Task: estimate the rev-vdW-DF2 result for a 5-atom Pt cluster on bare rutile TiO2(110) (lowest form found, unreacted with the surface) (remark: the same calculation in r2SCAN+rVV10 missed its lab check; depends on the slab's thickness).
Answer: binding energy per atom against isolated adatoms (positive if bound) 1.61 eV, energy to detach one atom as an isolated adatom 2.17 eV, energy per atom relative to the bulk metal 1.76 eV and energy to split into adsorbed clusters of 3 and 2 atoms 2.92 eV

Task: estimate the PBEsol result for the band of the antisymmetric C-H stretch of CH3 bonded to N (one mode per cell) at the reacting site after the step N-Hf(NH2)(NEtMe)2* + NH3 → N-Hf(NH2)2(NEtMe)* + HNEtMe (earlier: Hf(NEtMe)4 binds at N-H and loses NEtMe as HNEtMe, then NH3 replaces the grafted group's NEtMe with NH2, releasing HNEtMe) on β-Si3N4(0001) with 6.0 NH2 and 6.0 NH per nm² (1.5 nm² cell) (remark: the product may have lower forms).
Answer: mean length of the stretching bonds 1.104 Å

Task: estimate the r2SCAN result for an O atom (bonded to 2 Ga and 1 Zn; 3.80 Å from the defect) at interstitial H (charge +1; as a hydroxyl; nearest metals Ga at 2.4 Å, Zn at 2.5 Å, Ga at 3.0 Å, Ga at 3.1 Å and Ga at 3.2 Å) in amorphous Ga-Zn oxide (Ga:Zn = 5:1) (remark: not checked against measurements; a learned potential made the glass; without the cell's charged background, about 0.2 eV higher per unit of positive charge; with the core hole its sign may differ).
Answer: initial-state O 1s binding-energy shift (relative to its element's mean in the defect-free film) -0.30 eV and initial-state O 1s binding-energy shift (relative to the same atom without the defect) 0.10 eV

Task: estimate the r2SCAN result for interstitial Be in a-SiN:H with 20 at.% H (charge state 0, averaged over the lowest-energy site in each cell) (remark: the glass is a bond-switching model; the guest binds to a flaw of the glass in some cells).
Answer: Bader charge of Be 1.72 e and net spin moment 0.0 μB

Task: estimate the r2SCAN+rVV10 result for the •Si≡O3 defect near the SiO₂/Si(001) interface (3.1 Å into the amorphous SiO2 from interface 1, total charge 0, reaction: Si• + HF → Si-F + H) (remark: one path at one site in one model; the products have a lower arrangement; not checked against measurements).
Answer: energy of the final state relative to the neutral dangling bond alone and HF in the gas -1.32 eV

Q: What does HSE06 give for the Sc-vacancy pair (ScHf–VO) in HZO (HfZrO₄) in No. 7 (polar orthorhombic phase, Hf and Zr in alternate (001) planes, charge +2, spin 1/2, on the O site with 2 Hf and 1 Zr at a mean 2.11 Å, about C1 symmetry, nucleus: O with 2 Zr at 2.02 to 2.30 Å and 1 Hf at 2.11 Å, 2.54 Å from the atom with the most spin)?
A: The isotropic ¹⁷O hyperfine coupling a is -16.5 MHz, the axial ¹⁷O hyperfine coupling b (A∥ = a + 2b) is -18.4 MHz, the net spin on the atom (in its Voronoi cell) is 0.107 electrons, the net s spin on the atom (in its PAW sphere) is 0.003 electrons and the net p spin on the atom (in its PAW sphere) is 0.096 electrons.

Q: What does r2SCAN+rVV10 give for a surface Ru atom (bonded to H and 9 Ru; 1.2 Å below the adsorbate-free surface's top heavy atom) beside intact adsorbed Pt(MeCp)Me3 on 0.25 ML O(hcp)/Ru(0001)-(2×2) (surface concentration Γ = 0.99 nm⁻²) (remark: partly dissociated, with a bond stretched by over 18%)?
A: The bond length Ru-H is 1.92 Å, the shortest bond length Ru-Ru is 2.56 Å and the longest bond length Ru-Ru is 2.71 Å.

Task: estimate the harmonic transition-state theory on optB88-vdW//rev-vdW-DF2 result for CH₃OH(ads) → CH₂OH(ads) + H(ads) on RuAl(110) with mixed Al/Ru termination (remark: the same calculation in rev-vdW-DF2 missed its lab check on barriers).
Answer: log10 of the forward rate constant in s⁻¹ (200 °C) 5.5, log10 of the forward rate constant in s⁻¹ (300 °C) 6.6, log10 of the forward rate constant in s⁻¹ (400 °C) 7.4, log10 of the backward rate constant in s⁻¹ (300 °C, per site at unit coverages) 5.5 and log10 of the reaction probability per collision from the gas (300 °C) -3.6

Q: What does DD-PBE0 on HSE06 geometries give for the P-vacancy pair (PSi–VC) in zinc-blende silicon carbide (3C polytype, charge 0, spin 1/2, about Cs symmetry, nucleus: Si with 4 C at 1.88 to 1.89 Å, 3.05 Å from the atom with the most spin, mean of 2 alike) (remark: the isotropic part lacks core polarization)?
A: The isotropic ²⁹Si hyperfine coupling a is -15.2 MHz and the axial ²⁹Si hyperfine coupling b (A∥ = a + 2b) is -1.26 MHz.

Q: What does HSE06 on r2SCAN geometries give for an O atom (bonded to 3 Zn; 2.73 Å from the defect) at an O vacancy with one H 2.6 Å away (charge -1; as H on metal; the missing O was bonded to 1 Ga and 2 Zn; the metals nearest to the vacant site are Zn at 1.4 Å, Zn at 1.5 Å, Zn at 1.8 Å, Ga at 2.5 Å and Zn at 2.9 Å) in amorphous Ga-Zn-O with Ga:Zn = 1:5 (remark: such values missed their lab check; a learned potential made the glass; it may ionize in a larger cell; metals trap two of the electrons, and in HSE06 such forms are almost never as stable as charge +1)?
A: The quadrupole coupling C_Q of ¹⁷O is 5.73 MHz.

Q: What does rev-vdW-DF2 give for the band of the C-H stretch of CH bonded to two C and Ru (5 modes per cell) at the reacting site before the step O-Ru(C5H5)* + H2O + H2O → O-Ru(OH)* + CpH + H2O (earlier: RuCp2 binds at O-H and loses Cp as CpH) on (101) surface of α-cristobalite SiO₂ with 4.9 Q³ silanols/nm² (slab model with a cell area of 1.6 nm²) (remark: not checked against measurements)?
A: The infrared intensity (per cell, field normal to the surface) is 3.0 km/mol.

Q: What does PBEsol at r2SCAN's lattice give for the C-C pair (CO–CO) in o-hafnium oxide in No. 29 (charge +4, at a 4-fold site of O, C1 symmetry, local vibrational mode: the 2nd highest of 4) (remark: its lab check passed, but had no case like this)?
A: The harmonic wavenumber is 1091 cm-1.

Task: estimate the r2SCAN result for an O vacancy near the interface of amorphous Al2O3 on amorphous SiO2 (5.2 Å into the amorphous Al2O3 from interface 1) (remark: one site in one model; a metastable level in HSE06; the glass itself may hold the carrier; a nearby site is lower; a lower state of another sort isn't counted; includes a wider rearrangement of the stack; a lower structure may be missing; the same calculation in HSE06 missed its lab check).
Answer: transition level above valence band of amorphous Al2O3 (+2/+1) 3.78 eV

Q: What does r2SCAN-D4/SMD//B3LYP-D4 give for H₂F₃⁻-mediated cleavage of the Si-O bond of Si(OH)F₂-OH in water (with 3 extra explicit water molecules and 1 M etchant, via an associative route) (remark: this method missed its lab check; the change with temperature is unreliable)?
A: The log10 of the Eyring rate per bond in s⁻¹ (80 °C, 1 mol/L of etchant) is 8.5.

Task: estimate the LDA result for m-phase Hf₀.₇₅Zr₀.₂₅O₂ (P21/c) with a titanium content of 3.12% of all cations (relaxed lattice parameters and positions (zero stress), one Hf₂₃Zr₈TiO₆₄ SQS, no configurational averaging) (remark: not checked against measurements).
Answer: mean optical permittivity 5.14

Task: estimate the DD-PBE0 on HSE06 geometries result for the Pt-Se pair (PtSi–SeSi) in silicon-I (charge 0, spin 1, about C3v symmetry, nucleus: Se with 3 Si at 2.42 Å and 1 Pt at 2.50 Å, part of the defect, 2.5 Å from the atom with the most spin) (remark: the ground state is unsure; sensitive to the k-mesh).
Answer: net spin on the atom (in its Voronoi cell) 0.037 electrons

Task: estimate the HSE06 result for a Si atom (bonded to 3 N at 1.70 to 1.71 Å and 1 Sb at 2.62 Å; bonded to the added Sb; 4.7 Å into the amorphous Si3N4 from the other interface) at a Si dangling bond (backed by three N) with Sb in place of the Si (charge -2; 6.5 Å into the amorphous Si3N4 from the interface) in a stack of SiO2 on Si3N4 (remark: one small model of the interface; the defect has rebonded away from its first site).
Answer: intrinsic-atomic-orbital (IAO) charge of Si (ground state) 1.17 e

Q: What does HSE06 give for interstitial H near the interface of SiO2 on the polar faces of 4H-SiC (model 3) (4.7 Å into the 4H-SiC from interface 2, the C face, (000-1), of 4H-SiC against SiO2, bonded to 1 C at charge +1, bonded to 3 Si at charge -1) (remark: one site in one model)?
A: The net spin moment (charge state -1) is 0.00 μB, the length of the H atom's shortest bond, to Si (charge state -1) is 1.707 Å and the intrinsic atomic orbital (IAO) charge of the H atom (charge state -1) is -0.30 e.

Q: What does r2SCAN give for Y on the Si site (YSi) in ruthenium monosilicide (RuSi) in No. 221 (remark: not checked against measurements)?
A: The solution energy (against bulk Y and bulk Si) is 0.85 eV.

Task: estimate the r2SCAN result for vacancy-assisted Re migration in zirconium disilicide (ZrSi₂) in No. 63 (substitutional on the Zr site, bound to V_Zr, lattice parameters c < a < b) (remark: not checked against measurements).
Answer: solute-vacancy binding energy (positive if they attract) 0.41 eV

Q: What does LAK on r2SCAN geometries give for a Ga atom (bonded to 4 O; 2.40 Å from the defect) at an O vacancy (charge +2; the missing O was bonded to 1 In, 2 Ga and 1 Zn; nearest metals In at 2.0 Å, Ga at 2.0 Å, Zn at 2.2 Å, Ga at 2.4 Å and Ga at 3.4 Å) in In-Ga-Zn oxide (amorphous, 2:3:1 metal atomic ratio) (remark: such values missed their lab check; a learned potential made the glass; includes a lasting rearrangement of the glass; the sign means little, as η is near 1)?
A: The quadrupole coupling C_Q of ⁷¹Ga is -10.6 MHz.

Q: What does r2SCAN+rVV10 give for the reaction Si-Si + HCl → Si-Cl + H-Si of one molecule with one Si-Si bond in amorphous Si₄₀O₇₀ cell representing SiOₓ at x = 1.75 (at one 2.3 Å bond picked for a low product, with the attacked Si bonded to 3 O and 1 Si, and the leaving Si to 3 O and 1 Si at angles of 110°, 110° and 111° to the bond, before the molecule comes) (remark: the glass is a bond-switching model)?
A: The Bader charge of the attacked Si is 2.63 e and the Bader charge of the leaving Si is 2.29 e.

Q: What does r2SCAN give for Fe at the coincidence interface of Mo(110) with bcc Ta(110) (one solute atom per 0.63 nm², matched at 9:8 surface cells, rotated by 19.5°, Ta strained by 1.1% and 1.1%) (remark: this method missed its lab check; an idealized interface, with no sites tried inside the Ta; an atom of the conductor has entered the other material)?
A: The Rice-Wang change in the work of separation per solute atom (negative if embrittling) (solute on the Mo fracture surface) is -0.51 eV and the change in the work of separation per area (solute on the Mo fracture surface) is -0.13 J/m².

Q: What does ωB97M-V/C-PCM//B3LYP-D4 give for Ge–Se bond cleavage in GeH₂(OH)-SeGeH₃ (a cluster model of GeSe) by OH⁻ in aqueous solution (3 additional explicit water molecules, 1 M etchant, direct pathway without adduct formation) (remark: this method missed its lab check)?
A: The Gibbs energy of the reactant complex relative to the separated reactants (25 °C) is 0.5 kJ/mol, the Gibbs energy of the transition state relative to the separated reactants (Ge-O forms, Ge-Se breaks and H transfer, 25 °C) is 30.4 kJ/mol and the Gibbs energy of the product complex relative to the separated reactants (25 °C) is -27.5 kJ/mol.

Task: estimate the LAK on r2SCAN geometries result for a Zn atom (bonded to 4 O; 3.64 Å from the defect) at an O vacancy holding two H (charge +2; as one H on metal and a hydroxyl; the missing O was bonded to 2 Ga and 1 Zn; nearest metals Ga at 1.7 Å, Ga at 1.9 Å, Zn at 2.3 Å, Zn at 2.7 Å and Ga at 3.4 Å) in amorphous Ga-Zn-O with Ga:Zn = 1:1 (remark: such values missed their lab check; a learned potential made the glass; the sign means little, as η is near 1).
Answer: quadrupole coupling C_Q of ⁶⁷Zn 24.0 MHz

Q: What does r2SCAN give for an O atom (bonded to 2 In and 1 Ga; 3.95 Å from the defect) at interstitial H (charge -1; as a hydroxyl; nearest metals In at 2.5 Å, In at 2.5 Å, In at 2.5 Å, Ga at 2.9 Å and Ga at 3.1 Å) in amorphous In-Ga-O with In:Ga = 1:2 (remark: such values missed their lab check; a learned potential made the glass; metals trap two of the electrons, and in HSE06 such forms are almost never as stable as charge +1; includes a lasting rearrangement of the glass)?
A: The quadrupole coupling C_Q of ¹⁷O is 5.71 MHz and the field-gradient asymmetry η is 0.47.

Task: estimate the rev-vdW-DF2 result for atomic I on Ni-precovered (7.8 nm⁻²) Ni/Si-terminated NiSi(111) (periodic surface cell of 1.16 square nanometres).
Answer: shortest bond from adsorbate I to surface Ni 2.53 Å

Task: estimate the RPBE//rev-vdW-DF2 result for the reaction Si3H8* + Cl* → SiH3SiH2SiH2* + HCl* on Si-terminated PtSi(011) (axes b < a < c) precovered with 6.3 Cl per nm² (periodic surface cell of 1.58 square nanometres).
Answer: reverse activation barrier from the separately adsorbed products 2.12 eV and energy of the transition state less that on the clean surface, both relative to the gas 2.88 eV

Q: What does r2SCAN give for the recoil ejection of GeCl from the surface of Ge(100)-2×1 fully covered by Cl-Ge-Ge-Cl dimers (kick 25° from the outward normal at a random open azimuth to the whole GeCl group, which has 3 Ge-Ge bonds to the surface and whose Ge lies 2.03 Å below the highest atom, 1.28 nm² cell at 0 K)?
A: The mean length of its Ge-Ge bonds to the surface (before the kick) is 2.47 Å, the Ge-Cl bond length within the group (before the kick) is 2.16 Å and the total Bader charge of the group (before the kick) is -0.01 e.

Task: estimate the r2SCAN on HSE06 geometries result for the Cl-Cl pair (ClO–ClO) in α-alumina in No. 167 (charge +1, spin 1/2, about C1 symmetry, nucleus: O with 4 Al at 1.84 to 1.97 Å, 2.6 Å from the atom with the most spin) (remark: this charge is never the stable one).
Answer: quadrupole coupling eQVzz/h of ¹⁷O 2.01 MHz and net spin on the atom (in its Voronoi cell) 0.099 electrons

Task: estimate the HSE06 result for a silicon vacancy near the interface between SiO₂ and Si₀.₇₅Ge₀.₂₅(110) strained to the Si lattice (at a depth of 0.8 Å in the Si₀.₇₅Ge₀.₂₅ from interface 2, with 1 O + 3 Si as nearest neighbors) (remark: one site in one model; includes a wider rearrangement of the stack; not converged with the cell's size; this method missed its lab check).
Answer: transition level above valence band of Si0.75Ge0.25 (0/-1) 0.90 eV, transition level below conduction band of Si0.75Ge0.25 (0/-1) -0.01 eV, transition level above valence band of amorphous SiO2 (0/-1) 4.77 eV and transition level below conduction band of amorphous SiO2 (0/-1) 2.70 eV

Task: estimate the PBE0-D3(BJ)//ωB97X-D3(BJ) result for the gas-phase dissociation YCp2H → YCp2 + H (remark: not checked against measurements).
Answer: bond dissociation energy at 0 K 3.04 eV